Formula & Symmetry & Case & Method & Calculated band gap [eV] \\
\hline
Ti$_{4}$O$_{5}$ (001) surface & I4/m, #87 & 4.1 Å thick layer & PBEsol+DMFT & 0.00 \\